{"compound": "Ru3Co", "space_group": "P-6m2", "method": "DFT-r2SCAN", "ΔE_f [eV/atom]": 0.11}